Task: estimate the DFT-r2SCAN result for Rh interstitial in a-La2O3 (q = +2 e, Fermi level in mid-gap, arithmetic mean over the global-minimum sites of the cells) (remark: not checked against measurements; a learned potential made the glass; the glass settled further in some cells).
Answer: E_sol vs. bulk Rh 1.60 eV and E_sol vs. isolated Rh atom -3.80 eV

Task: estimate the LAK ΔSCF on r2SCAN geometries result for an O atom (bonded to 3 Zr at 2.10 to 2.26 Å and 1 Y at 2.25 Å; bonded to the added Y; 4.5 Å into the monoclinic ZrO2(010) from the electrode's outer plane) at Y on Zr's site (2.9 Å into the monoclinic ZrO2(010) from the electrode's outer plane) in a stack of m-phase ZrO2(010) film between TiN(001) contacts with 5.5 added oxygen atoms per square nanometer (remark: atoms' shifts narrowly missed their lab check; one small model of the interface; the oxide's binding energies are probably too high).
Answer: O 1s core-electron binding energy (CEBE) from the Fermi level, with one-line calibration to experiment 530.68 eV

Task: estimate the r2SCAN+rVV10 result for a bilayer of BiTeBr (Te-Bi-Br from the bottom) with its upper layer shifted 1/6 of the cell's long diagonal from AbC CbA stacking (sites lettered from the bottom, anions in capitals, AbC AcB is at 1/3) (remark: not checked against measurements).
Answer: relative stacking energy (AbC AcB set to zero) 53.50 meV per unit cell, vertical separation between the closest atomic planes of neighboring layers 3.641 Å and dipole potential step (upper vacuum relative to lower vacuum) -1575.3 mV

Q: What does DFT-HSE06 give for a single nitrogen vacancy near the interface of fully strained Al0.5Ga0.5N on (0001)-oriented GaN (6.2 Å into the GaN from interface 2 (N-face (000-1) GaN against Al0.5Ga0.5N), site bonded to 4 Ga) (remark: one site in one model; this method missed its lab check)?
A: The isotropic part of the 69Ga hyperfine tensor at the atom with the largest spin, charge state 0 is 766.1 MHz.

Task: estimate the RPBE//rev-vdW-DF2 result for *C2H5 → *C2H4 + *H on the Al/Ru-terminated RuAl(110) facet (remark: not checked against measurements).
Answer: surface reaction energy ΔE, each adsorbate in its own cell -0.42 eV

Task: estimate the DFT-HSE06 result for the Ag_{Zn}-Na_{Zn} complex in wurtzite ZnO (charge -1, spin 1/2, about Cs symmetry, nucleus: O with 3 Zn at 1.93 to 1.97 Å and 1 Ag at 2.12 Å, 2.12 Å from the atom with the most spin) (remark: sensitive to the k-mesh).
Answer: p contribution to the site's PAW-sphere spin magnetisation 0.059 electrons

Task: estimate the PBEsol ΔSCF on r2SCAN+rVV10 geometries result for an N atom (in C2H6N; bonded to 2 C, and to Ti of the surface) of the adsorbed product of the step ZrCp(NMe2)3 → Zr(C5H5)(NMe2)2* + NMe2* on pristine TiN (100) facet (adsorbate coverage of 0.86 per nm²) (remark: its lab check passed, but had no case like this; the program warned about the relaxation's electronic state; the product may have lower forms; the hole is probably overscreened in this small cell).
Answer: N 1s core-level binding energy (CLBE, Fermi-level reference, aligned to one measured peak) 398.03 eV and N 1s core-level shift with respect to the substrate line 0.60 eV

Q: What does PBEsol on HSE06 geometries give for the Mg_{Al}-Zn_{Al} complex in w-AlN (charge 0, spin 1, about Cs symmetry, nucleus: Al with 4 N at 1.84 to 1.92 Å, 3.84 Å from the atom with the most spin, mean of 2 alike) (remark: the isotropic part lacks core polarization)?
A: The isotropic component of the aluminum-27 hyperfine interaction is -7.72 MHz and the ²⁷Al anisotropic hyperfine constant b (A∥ = a + 2b) is 0.28 MHz.